monoclinic HfO2 [P21/c], interstitial Ru
functional: r²SCAN
Bader charge of the Ru atom in charge state +5: 1.86 e
Bader charge of the Ru atom in charge state +4: 1.70 e
Bader charge of the Ru atom in charge state +3: 1.37 e
Bader charge of the Ru atom in charge state +2: 1.01 e
Bader charge of the Ru atom in charge state +1: 0.63 e
Bader charge of the Ru atom in charge state 0: 0.24 e

4H-SiC [P63mc], Ru on C's site, on the 2a site with 4 Si neighbours at a mean 1.89 Å
functional: r²SCAN
Bader charge of the Ru atom in charge state +3: -0.60 e
Bader charge of the Ru atom in charge state +2: -1.05 e
Bader charge of the Ru atom in charge state +1: -1.48 e
Bader charge of the Ru atom in charge state 0: -2.31 e
Bader charge of the Ru atom in charge state -1: -2.10 e
Bader charge of the Ru atom in charge state -2: -2.02 e